ωB97M-V/SMD//B3LYP-D4 run on third transition state in the aqueous cleavage of the Si-N bond of Si(NH2)(OH)2-N(SiH3)2 (a cluster model of silicon nitride) by HO2⁻ (keeping its O-O bond), 3 further explicit waters, etchant at 1 mol/L, associative path; at this point: Si-O forms finished: Si-N Wiberg bond order (bond to the leaving group) = 0.62, intrinsic atomic orbital charge on the central Si = 1.78 e, intrinsic atomic orbital charge on the leaving N = -1.33 e, Si-O Wiberg bond order (forming bond) = 0.14
ωB97M-V/SMD//B3LYP-D4 with no outer waters and a literature proton hydration energy run on [TiCl3(H2O)3]⁺(aq)/[TiCl3(H2O)3](aq) half-cell (remark: this method missed its lab check; the method's mean absolute error on like measurements is 0.49 V) finished: standard reduction potential vs SHE = 1.21 V
r²SCAN on HSE06 geometries run on α-Al2O3 in R-3c, C on O's site next to interstitial Cu, charge +1, spin 1, about C1 symmetry, nucleus: O with 4 Al at 1.85 to 2.15 Å and 1 Cu at 1.98 Å, 2.88 Å from the atom with the most spin (remark: in a test radical the isotropic part was over 25% off the all-electron value) finished: isotropic ¹⁷O hyperfine coupling a = -20.3 MHz, axial ¹⁷O hyperfine coupling b (A∥ = a + 2b) = -6.80 MHz
r²SCAN+rVV10 run on F at the coincidence interface of Ru(0001) with two sheets of graphene, one solute atom per 0.82 nm², matched at 13:16 surface cells, rotated by 13.9°, graphene strained by -1% and -1% (remark: the same calculation in r2SCAN missed its lab check; an idealized interface, with no sites tried inside the graphene) finished: Rice-Wang change in the work of separation per solute atom (negative if embrittling) (solute on the Ru fracture surface) = -1.75 eV, change in the work of separation per area (solute on the Ru fracture surface) = -0.34 J/m²
DFT-r2SCAN run on amorphous In-Ga oxide (In:Ga = 1:5), O atom (bonded to 1 In and 2 Ga; 3.20 Å from the defect) at interstitial H (charge -1; as H on metal; nearest metals Ga at 1.6 Å, Ga at 2.3 Å, Ga at 2.4 Å, Ga at 2.8 Å and Ga at 3.0 Å) (remark: not checked against measurements; a learned potential made the glass; usually not the lowest form at this charge; without the cell's charged background, about 0.2 eV higher per unit of positive charge; with the core hole its sign may differ) finished: initial-state O 1s binding-energy shift (relative to its element's mean in the defect-free film) = -0.36 eV, initial-state O 1s binding-energy shift (relative to the same atom without the defect) = -0.04 eV
HISS run on bixbyite indium sesquioxide, As atom occupying an O lattice site (As_O), spin magnetic moments of 1 and 0 μB in charge states +4 and +3, respectively (remark: it has rearranged away from the named sites; one charge is never the lowest (negative U)) finished: mass-weighted displacement ΔQ between the charge states (+4/+3) = 4.41 amu^½ Å, largest displacement of an atom between the charge states (+4/+3) = 0.30 Å
PBEsol on rescaled r²SCAN geometries run on IrSi in Pnma, free-standing 1.94 nm thick (100) film, 21 atomic layers, both faces Si-terminated and cut 1.00 Å above the next Ir layer, 300 K, current along [001] (remark: not checked against measurements) finished: ballistic conductance per width (Fermi level shifted by -0.2 eV) = 11.4 G₀/nm, ballistic conductance per width (Fermi level shifted by -0.1 eV) = 10.5 G₀/nm, ballistic conductance per width (Fermi level shifted by +0.1 eV) = 10.5 G₀/nm, ballistic conductance per width (Fermi level shifted by +0.2 eV) = 10.3 G₀/nm
optB86b-vdW on r²SCAN geometries run on rhodium aluminide in Pm-3m, solute V atoms, Δμi ≤ 0 and vacancy E_f ≥ 0 as the only bounds on the rich limits, no limits from other compounds (remark: the same calculation in r2SCAN missed its lab check) finished: equilibrium activation energy of diffusion by Al vacancies, from its most stable site (Rh-rich) = 2.68 eV, equilibrium activation energy of diffusion by Al vacancies, from its most stable site (Al-rich) = 5.73 eV
r²SCAN-D4//ωB97X-D3(BJ) run on the gas-phase ion-pair formation e⁻ + Se(NH2)(OtBu) → Se(OtBu)⁺ + NH2⁻ + e⁻ (remark: not checked against measurements) finished: thermochemical threshold energy at 0 K = 9.93 eV
r²SCAN+rVV10 run on a-SiO2 surface at a coverage of 4.1 OH/nm², band of the Si-O stretch of OH bonded to Si (mixed with the motion of the slab's own bonds; the lower in wavenumber of 2 such; one mode per cell) at the reacting site before the step O-H* + O-HfI3* → (O)2HfI2* + HI (earlier: HfI4 binds at O-H and loses I as HI), cell area 1.5 nm² (remark: not checked against measurements; one small patch, and a learned potential made the glass) finished: infrared intensity (per cell, field normal to the surface) = 26 km/mol
rev-vdW-DF2 run on Mo(CH2CHCH2)4 adsorbed on Mo(110) precovered with 2.9 CH2CHCH2 per nm², 1.75 nm² cell (remark: the layer rearranges into a higher form than its reference, and a lower one may exist; the search may have missed a lower arrangement of the layer) finished: net Bader charge on the adsorbate = -1.01 e, work function change on adsorption = 0.14 eV, highest harmonic wavenumber of the adsorbate = 3129 cm-1
RPBE//r²SCAN+rVV10 run on otherwise unpassivated InN(10-10) surface, reaction H* + H* → H2(g) (recombinative desorption) at two bonded surface atoms (In-H and N-H), 1.61 nm² surface cell (remark: not checked against measurements) finished: reaction energy (to the separated products) = 1.62 eV, reaction energy (to the adsorbed products, before desorption) = 1.66 eV, desorption energy of the gaseous product = -0.04 eV